Cl-transfer step from adsorbed SiCl3CH3 to the Mo(110) surface, SiCl3CH3* → SiCl2CH3* + Cl* | harmonic transition-state theory on RPBE//rev-vdW-DF2 (remark: the saddle is mainly another motion than the bond's breaking) | 300 °C reverse rate constant per site at unit coverages, log10(k/s⁻¹) -10.2 | log10 of the reactive sticking coefficient at 300 °C -11.2
I atom transfer from adsorbed SiH2I2 to the Si-terminated TaSi2(10-12) surface, leaving SiH2I* | harmonic transition-state theory on RPBE//rev-vdW-DF2 (remark: the surface itself rearranges; it probably has a faster way to split) | 300 °C reverse rate constant per site at unit coverages, log10(k/s⁻¹) 6.2
CoH(PF3)2* dissociation into CoH(PF3)* and PF3* on the Al/Co-terminated CoAl(110) surface | harmonic transition-state theory on optB88-vdW//rev-vdW-DF2 (remark: the same calculation in rev-vdW-DF2 missed its lab check on barriers; a ligand is bound by another atom than usual; the program warned about an electronic state; no saddle, as the path falls straight to the products) | 300 °C reverse rate constant per site at unit coverages, log10(k/s⁻¹) 8.8
elementary step AlHF* → AlF* + H* at the Al/Ir-terminated (110) surface of IrAl | harmonic transition-state theory on rev-vdW-DF2 (remark: this method missed its lab check on barriers) | 300 °C reverse rate constant per site at unit coverages, log10(k/s⁻¹) 11.0
elementary step RuOF4* + Al* → RuOF3* + AlF* on Ru(0001) | harmonic transition-state theory on rev-vdW-DF2 (remark: this method missed its lab check on barriers; further bonds break past the saddle) | 300 °C reverse rate constant per site at unit coverages, log10(k/s⁻¹) -6.1
elementary step MoCl3* → MoCl2* + Cl* on Si-terminated MoSi2(10-11) (hexagonal phase) | harmonic transition-state theory on RPBE//rev-vdW-DF2 (remark: a bond is so stretched that an adsorbate may be little more than its pieces; no saddle, as the path falls straight to the products) | 300 °C reverse rate constant per site at unit coverages, log10(k/s⁻¹) 5.8
SiH3SiH2SiH2* dissociation to SiH2SiH2* + SiH3* on Mo5Si3(110)-Si | harmonic transition-state theory on optB88-vdW//rev-vdW-DF2 (remark: the same calculation in rev-vdW-DF2 missed its lab check on barriers) | 300 °C reverse rate constant per site at unit coverages, log10(k/s⁻¹) 0.5
reaction Cu(CH3N(CH3)CH2C(CH3)O)(dmap)* → Cu(dmap)* + CH3N(CH3)CH2C(CH3)O* on Al-terminated θ-CuAl2(001), dmap: 1-dimethylamino-2-propoxide | harmonic transition-state theory on r2SCAN+rVV10//rev-vdW-DF2 (remark: the same calculation in rev-vdW-DF2 missed its lab check on barriers; an earlier saddle may be higher) | 300 °C reverse rate constant per site at unit coverages, log10(k/s⁻¹) 0.0